First-principles data

According to PBE (216 sites) and PyCCE, NV⁻ in (+0.5, +0.5, 0)%-strained diamond with a back-site Si impurity and ¹³C and ²⁹Si isotope fractions of 0.5% and 1.5% respectively has an a_iso(¹³C) at C1 of 126 MHz, a nuclear memory count per defect centre of 0.184, an effective transverse relaxation time T2* of 3.83 µs and a Hahn-echo coherence time T2 of 1.95 ms.